DFT results

Crystal; Symmetry; Functional; Remark; ΔEf [eV/atom]; experiment
VMoN2; P-3m1, #164; optB88-vdW; -; -0.94; -
ScTiRe4; F-43m; DFT-LDA; doubtful: it includes the strain energy of another functional's geometry; -0.19; -
Ti5W3; P4/mmm; PET-OMAD-S (machine-learned potential); -; 0.05; -
NaPbIrH6; P3m1, #156; r2SCAN meta-GGA; -; -0.17; -
Ca2AgAu4Sb3; P-4m2, #115; PET-MAD-S 1.6 (machine-learned potential); -; -0.48; -
BiAsTe3; P2_1/m, #11; BLYP+D3; -; -0.05; -
ordered In0.5Al0.5Zr3; P4/mmm, #123; BEEF-vdW; -; -0.26; -
Na2HOCl; P2_1/m, #11; DFT-LDA; doubtful: it includes the strain energy of another functional's geometry; -1.72; -
FeAs2O; Pmc2_1, #26; SOGGA; doubtful: it includes the strain energy of another functional's geometry; -0.20; -
AuInBi; P6_3mc, #186; PET-OMat-S (machine-learned potential); -; -0.09; -
TiO2; C2/m, #12; DFT (PBEsol); doubtful: two programs disagree under PBEsol; -3.09; TiO2 (rutile, P42/mnm): formation enthalpy -945 kJ/mol, or -3.26 eV/atom (298.15 K)
ZrTaSnTe6; P3m1, #156; SOGGA; doubtful: it includes the strain energy of another functional's geometry; -0.37; -
CdLaZnIn2; I-4m2, #119; PET-MAD-S 1.6 (machine-learned potential); -; -0.40; -
Zr2W2C3; Imm2; vdW-DF2; doubtful: it includes the strain energy of another functional's geometry; -0.33; -
hexagonal Gd2O3; P-3m1; mBEEF; doubtful: it includes the strain energy of another functional's geometry; -3.68; Gd2O3 (Ia-3): formation enthalpy -1820 kJ/mol
SrPbCu2O2S2; P3m1, #156; r2SCAN+rVV10; -; -1.16; -
PtIrSi; P4/nmm, #129; r2SCAN-L; -; -0.44; -
ZnN2; P6/mmm, #191; r2SCAN meta-GGA; -; 0.26; -
ordered CsNa0.5Li0.5ZnO2; Cm, #8; r2SCAN meta-GGA; -; -1.53; -
ordered PtSi0.5Ge0.5; Pmc2_1, #26; AM05; doubtful: it includes the strain energy of another functional's geometry; -0.61; -
TaAl; I4_1/amd, #141; optB86b-vdW; -; -0.17; TaAl (phase not stated): formation enthalpy -19.2 kcal/mol (298 K)
Ti2IrCo5; Amm2, #38; DFT (PBEsol); -; -0.33; -
WRuN; P2/m, #10; DFT (PBEsol); -; -0.07; -
ordered SnPtS3Te0.5Se0.5; Cm, #8; rVV10; -; -0.45; -
ordered In1.5Al0.5NSb; Cm, #8; PET-OMAD-S (machine-learned potential); -; 0.10; -
ilmenite-type MgGeO3; R-3, #148; MACE-MPA-0 (machine-learned potential); -; -2.29; MgGeO3 (phase not stated): formation enthalpy -1208.3 kJ/mol (298 K)
PbSnTeSe; P2_1/m, #11; DFT (PBEsol); -; -0.41; -
Zr3Au2In; P4/mmm, #123; HSE06 hybrid DFT; -; -0.45; -
Pt5CdP; P4/mmm, #123; MACE-MPA-0 (machine-learned potential); -; -0.36; -
fluorite CdF2; Fm-3m; PET-MAD-S 1.6 (machine-learned potential); -; -2.52; formation enthalpy -690 kJ/mol (298 K)
Na2LiO9; Imm2; r2SCAN meta-GGA; -; -0.58; -
ordered SrAg3Al0.5Ga1.5; P-6m2, #187; r2SCAN meta-GGA; -; -0.24; -